Calculated properties

Compound & Symmetry & Functional & Result \\
\hline
orthorhombic F$_8$Mg$_2$SrV & Cmmm & r²SCAN+U & mean net atomic charge of Sr from Bader analysis 1.70 e; mean net atomic charge of Mg from Bader analysis 1.80 e; mean net atomic charge of V from Bader analysis 1.63 e; mean net atomic charge of F from Bader analysis -0.87 e \\
tetragonal Co$_2$PtSc$_5$ & I4/mcm & r²SCAN & mean net atomic charge of Sc from Bader analysis 1.42 e; mean net atomic charge of Co from Bader analysis -1.96 e; mean net atomic charge of Pt from Bader analysis -3.16 e \\
NiMn2N2 & C2/m & r²SCAN & mean net atomic charge of Ni from Bader analysis 0.51 e; mean net atomic charge of Mn from Bader analysis 1.17 e; mean net atomic charge of N from Bader analysis -1.43 e \\
TcI3Cl & C2/m & r²SCAN+rVV10 & mean net atomic charge of Tc from Bader analysis 1.10 e; mean net atomic charge of I from Bader analysis -0.19 e; mean net atomic charge of Cl from Bader analysis -0.53 e \\
Y3PdIn3Ge2 & P-62m & r²SCAN & mean net atomic charge of Y from Bader analysis 1.60 e; mean net atomic charge of Pd from Bader analysis -1.24 e; mean net atomic charge of In from Bader analysis -0.16 e; mean net atomic charge of Ge from Bader analysis -1.55 e \\
tetragonal Au$_2$GdSi$_2$ & I4/mmm & r²SCAN & mean net atomic charge of Gd from Bader analysis 1.65 e; mean net atomic charge of Au from Bader analysis -0.92 e; mean net atomic charge of Si from Bader analysis 0.10 e \\
monoclinic Br$_6$Ca$_2$Hg & C2/m & r²SCAN+rVV10 & mean net atomic charge of Ca from Bader analysis 1.56 e; mean net atomic charge of Hg from Bader analysis 0.77 e; mean net atomic charge of Br from Bader analysis -0.65 e \\
tetragonal Ba$_8$Ca$_3$Nb$_5$O$_{24}$ & I4/mmm & r²SCAN & mean net atomic charge of Ba from Bader analysis 1.60 e; mean net atomic charge of Ca from Bader analysis 1.56 e; mean net atomic charge of Nb from Bader analysis 2.82 e; mean net atomic charge of O from Bader analysis -1.32 e \\
orthorhombic GeP (germanium phosphide) & Cmc2$_1$ & r²SCAN+rVV10 & mean net atomic charge of Ge from Bader analysis 0.51 e; mean net atomic charge of P from Bader analysis -0.51 e \\
orthorhombic In$_2$PbS$_4$ & Pnma & r²SCAN & mean net atomic charge of Pb from Bader analysis 1.14 e; mean net atomic charge of In from Bader analysis 1.45 e; mean net atomic charge of S from Bader analysis -1.01 e \\
AlB2-type erbium disilicide & - & r²SCAN & mean net atomic charge of Er from Bader analysis 1.55 e; mean net atomic charge of Si from Bader analysis -0.77 e \\
monoclinic Po$_4$Sc$_2$Sn & C2/m & r²SCAN+rVV10 & mean net atomic charge of Sc from Bader analysis 1.61 e; mean net atomic charge of Sn from Bader analysis 0.61 e; mean net atomic charge of Po from Bader analysis -0.96 e \\
orthorhombic Cr$_2$NiRh$_6$ & Fmmm & r²SCAN & mean net atomic charge of Cr from Bader analysis 0.96 e; mean net atomic charge of Ni from Bader analysis -0.03 e; mean net atomic charge of Rh from Bader analysis -0.32 e \\
Mg2TiCo5B2 & P4/mbm & r²SCAN & mean net atomic charge of Mg from Bader analysis 1.62 e; mean net atomic charge of Ti from Bader analysis 1.28 e; mean net atomic charge of Co from Bader analysis -0.70 e; mean net atomic charge of B from Bader analysis -0.51 e \\
orthorhombic As$_3$Pd$_3$Sr$_2$ & Immm & r²SCAN & mean net atomic charge of Sr from Bader analysis 1.43 e; mean net atomic charge of Pd from Bader analysis -0.41 e; mean net atomic charge of As from Bader analysis -0.54 e \\
YNiZnGa2 & I-4m2 & r²SCAN & mean net atomic charge of Y from Bader analysis 1.71 e; mean net atomic charge of Ni from Bader analysis -0.55 e; mean net atomic charge of Zn from Bader analysis -0.17 e; mean net atomic charge of Ga from Bader analysis -0.49 e \\